Calculated properties

Formula & System & Functional & Remark & Shift of the vacuum level by the adsorbate (relative to the adsorbate-free surface) [eV] \\
\hline
bare amorphous InGaZnO4 & intact adsorbed SiMe3Cl, coverage 0.86 per nm² & r²SCAN on r²SCAN+rVV10 geometries & one small patch, and a learned potential made the glass; at best metastable, as a reacted form is lower & -1.12 \\